DFT results

Task: estimate the PET-OMAD-S (machine-learned potential) result for trigonal InAl5As4Bi2 [#156].
Answer: arithmetic mean of the Voigt and Reuss shear moduli 22.36 GPa, Young's modulus (Voigt–Reuss–Hill average) 58.93 GPa, C11 80.97 GPa, C12 40.62 GPa, C13 34.42 GPa and C33 107.1 GPa

Task: estimate the MACE-MPA-0 (machine-learned potential) result for orthorhombic Ti3TaCo4Ge4 [#25].
Answer: arithmetic mean of the Voigt and Reuss shear moduli 48.91 GPa, Young's modulus (Voigt–Reuss–Hill average) 131.9 GPa, ν_H 0.349, speed of sound (longitudinal, polycrystalline) 4.988 km/s, isotropic aggregate V_S 2.403 km/s and Debye temperature from elastic wave velocities 334.5 K